crystal	symmetry	system	theory	result	observed
zirconium(III) bromide	P63/mcm	-	r2SCAN+rVV10	mean atomic volume 30.6 Å^3/atom	-
Zn2BaAs2	P-3m1	temperature: 300, grain: 50	Boltzmann equation in PET-MAD (on a structure that the potential relaxed and DFT didn't)	average phonon thermal conductivity at 300 K from Boltzmann transport with an ML potential 4.20 W m-1 K-1; lattice thermal conductivity along the most conductive direction at 300 K from the Boltzmann transport equation with a machine-learned potential 4.40 W m-1 K-1; lattice thermal conductivity along the least conductive direction at 300 K (BTE, machine-learned potential) 3.70 W m-1 K-1; κL,max/κL,min at 300 K (MLIP, BTE) 1.18; Tr(κL)/3 of the isotope-pure crystal at 300 K from the phonon Boltzmann equation with an ML interatomic potential 4.20 W m-1 K-1; mean relative phonon linewidth at 300 K (BTE, machine-learning potential) 2.4 %	-
michenerite (PdBiTe)	-	-	anisotropic Eliashberg theory in PBEsol	superconducting transition temperature from anisotropic Eliashberg theory 0.2 K	superconducting temperature = 1.2 K (cobaltite type, approximate)
TcRuAl2	P4/nmm	-	a learned potential, on a structure that the potential relaxed and DFT didn't	MLIP-relaxed volume (no DFT relaxation) 13.63 Å^3/atom; energy of formation ΔEf from a machine-learned interatomic potential at the geometry optimized with that potential rather than DFT -0.580 eV atom⁻¹; energy relative to competing phases from a machine-learning potential, on a geometry optimized with the potential but not with DFT 17 meV atom⁻¹	-